First-principles data

an InGaO3(0001)/chromium tribromide (0001) heterostructure was studied in r²SCAN+rVV10 with HSE06 band edges, where its valence band offset E_v(film) − E_v(substrate) equals -2.62 eV and its conduction band offset E_c(film) − E_c(substrate) equals -2.32 eV.
AlCdF6Na in Pnma was studied in r2SCAN, where its minimal coincident interface area (MCIA) with Ge(001) at 2% tolerance equals 225 Å² and its epitaxial strain on Ge(001) (best simple match) equals 10.1 %.
Within r²SCAN+rVV10, fcc cobalt(111) on osmium diantimonide (110), coincidence cell 3 is found to have a shortest distance across the interface of 2.43 Å and an interface dipole Δ of 0.968 eV.
KTa0.75Sb0.25O3/SrSnO3 on PrScO3(001) was studied in a dielectric-dependent hybrid + spin-orbit coupling (remark: this method failed a lab check: barrier for electrons), where its conduction band offset E_c(second layer) − E_c(first layer) equals 0.0521 eV.
a RbHoSe2(0001)/molybdenum diselenide (0001) heterostructure was studied in r²SCAN+rVV10 with HSE06 band edges (remark: 4f levels left out), where its valence band offset E_v(film) − E_v(substrate) equals 1.01 eV and its conduction band offset E_c(film) − E_c(substrate) equals 2.17 eV.
copper aluminum diselenide (103) on molybdenum diselenide (0001), coincidence cell 2 was studied in r²SCAN+rVV10, where its work of separation W_sep equals 0.234 J m⁻², its shortest distance across the interface equals 2.43 Å and its interface dipole Δ equals 0.215 eV.
ClLaNb2O7Rb2 in P4/mmm was studied in an optimally tuned hybrid (PBE-based, with a spin-orbit correction), where its calculated energy difference ΔE_g between the smallest direct and fundamental band gaps using the optimally tuned (OT) hybrid equals 0.03 eV.
tungsten carbide (10-10) on niobium arsenide (103) was studied in r²SCAN+rVV10, where its work of separation W_sep equals 2.35 J m⁻², its shortest distance across the interface equals 1.91 Å and its work function of the film minus that of the substrate equals 0.605 eV.
a silver(110)/copper(I) sulfide (101) stack was studied in r²SCAN+rVV10 with HSE06 band edges (remark: this method failed a lab check: a barrier's change between two metals on one substrate), where its electron injection barrier equals 0.524 eV and its hole injection barrier equals 0.792 eV.
a barium selenide (100)/monoclinic hafnium oxide (11-1) heterostructure was studied in r²SCAN+rVV10 with HSE06 band edges, where its valence band offset E_v(film) − E_v(substrate) equals 2.40 eV and its conduction band offset E_c(film) − E_c(substrate) equals -0.600 eV.
LiPd4Zn8 in I4/mmm was studied in r2SCAN, where its compression modulus equals 90 GPa.
a Pt3Ru/amorphous zirconia gate stack was studied in r²SCAN with HSE06 band edges (remark: a learned potential made the glass; doubtful), where its hole injection barrier equals 3.00 eV.